Simulation summary

gas-phase dissociation SiMe → Si + CH3 by CCSD(T)//ωB97X-D3(BJ) (remark: not checked against measurements) -> bond dissociation energy at 0 K 2.93 eV
B + H dissociation channel of the isolated BH molecule by r2SCAN-D4//ωB97X-D3(BJ) (remark: not checked against measurements) -> bond dissociation energy at 0 K 3.29 eV
gas-phase dissociation ZnCl(NEtMe) → Zn(NEtMe) + Cl by B2GP-PLYP-D3(BJ)//ωB97X-D3(BJ) (remark: not checked against measurements) -> bond dissociation energy at 0 K 4.57 eV
the gas-phase dissociation SiI(NMe2)2 → SiI(NMe2) + NMe2 by B2GP-PLYP-D3(BJ)//ωB97X-D3(BJ) (remark: not checked against measurements) -> bond dissociation energy at 0 K 2.06 eV
reaction MoOBr(g) → MoO(g) + Br(g) by r2SCAN-D4//ωB97X-D3(BJ) (remark: not checked against measurements) -> bond dissociation energy at 0 K 4.12 eV
gas-phase dissociation SiF2(NHtBu) → SiF2 + NHtBu by PBE0-D3(BJ)//ωB97X-D3(BJ) (remark: not checked against measurements) -> bond dissociation energy at 0 K 2.43 eV
reaction FeF(CO)2(g) → Fe(CO)2(g) + F(g) by ωB97M-V//ωB97X-D3(BJ) (remark: not checked against measurements; the double hybrid and the other functionals disagree; a ground state's spin is unsure) -> bond dissociation energy at 0 K 5.10 eV
gas-phase dissociation Bi(vinyl) → Bi + C2H3 by PBE0-D3(BJ)//ωB97X-D3(BJ) (remark: not checked against measurements) -> bond dissociation energy at 0 K 2.18 eV
the gas-phase dissociation CFI2 → CFI + I by CCSD(T)//ωB97X-D3(BJ) (remark: not checked against measurements) -> bond dissociation energy at 0 K 1.35 eV
gas-phase dissociation Si(vinyl)F3 → SiF3 + C2H3 by B2GP-PLYP-D3(BJ)//ωB97X-D3(BJ) (remark: not checked against measurements) -> bond dissociation energy at 0 K 4.59 eV
reaction BBr2I(g) → BBrI(g) + Br(g) by B2GP-PLYP-D3(BJ)//ωB97X-D3(BJ) (remark: not checked against measurements) -> bond dissociation energy at 0 K 4.16 eV
gas-phase dissociation GaMe2(PH3) → GaMe2 + PH3 by B2GP-PLYP-D3(BJ)//ωB97X-D3(BJ) (remark: not checked against measurements) -> bond dissociation energy at 0 K 0.31 eV
gas-phase dissociation Rh(thd)(CO)2 → Rh(CO)2 + thd, thd: 2,2,6,6-tetramethyl-3,5-heptanedionato by B2GP-PLYP-D3(BJ)//ωB97X-D3(BJ) (remark: not checked against measurements) -> bond dissociation energy at 0 K 4.45 eV
gas-phase dissociation RhMe(CO)4 → RhMe(CO)3 + CO by B2GP-PLYP-D3(BJ)//ωB97X-D3(BJ) (remark: not checked against measurements) -> bond dissociation energy at 0 K 0.74 eV
the gas-phase dissociation SnCl3(OiPr) → SnCl2(OiPr) + Cl by r2SCAN-D4//ωB97X-D3(BJ) (remark: not checked against measurements) -> bond dissociation energy at 0 K 3.49 eV
gas-phase dissociation ZrMe2 → ZrMe + CH3 by r2SCAN-D4//ωB97X-D3(BJ) (remark: not checked against measurements; a ground state's spin is unsure) -> bond dissociation energy at 0 K 2.94 eV
gas-phase dissociation HfF4(PMe3) → HfF4 + PMe3 by B2GP-PLYP-D3(BJ)//ωB97X-D3(BJ) (remark: not checked against measurements) -> bond dissociation energy at 0 K 1.03 eV
the gas-phase dissociation PGMEA → CH3OCH2C(CH3)OC(O)CH3 + H, parent molecule: 1-methoxy-2-propyl acetate by r2SCAN-D4//ωB97X-D3(BJ) (remark: not checked against measurements) -> bond dissociation energy at 0 K 3.90 eV
reaction MoOFCl(g) → MoFCl(g) + O(g) by PBE0-D3(BJ)//ωB97X-D3(BJ) (remark: not checked against measurements) -> bond dissociation energy at 0 K 6.51 eV
reaction TeF3(g) → TeF2(g) + F(g) by r2SCAN-D4//ωB97X-D3(BJ) (remark: not checked against measurements) -> bond dissociation energy at 0 K 3.52 eV
reaction COBr2(g) → CBr2(g) + O(g) by ωB97M-V//ωB97X-D3(BJ) (remark: not checked against measurements) -> bond dissociation energy at 0 K 7.31 eV
gas-phase dissociation BH2(OtBu) → BH(OtBu) + H by r2SCAN-D4//ωB97X-D3(BJ) (remark: not checked against measurements) -> bond dissociation energy at 0 K 4.16 eV
the gas-phase dissociation V(O)H → VH + O by PBE0-D3(BJ)//ωB97X-D3(BJ) (remark: not checked against measurements) -> bond dissociation energy at 0 K 6.06 eV
gas-phase dissociation FeCpMe(CO) → FeCpMe + CO by ωB97M-V//ωB97X-D3(BJ) (remark: not checked against measurements; a structure keeps a stray imaginary mode) -> bond dissociation energy at 0 K 0.54 eV